With HSE06, we obtain for Fr₂NaVF₆ (C2/m, No. 12) a calculated smallest direct gap of 3.60 eV and a calculated band gap with SOC of 3.58 eV.

Calculations on BaMg₂In₂ (P4/nmm, No. 129) with r2SCAN yield a formation energy per atom of -0.4 eV per atom.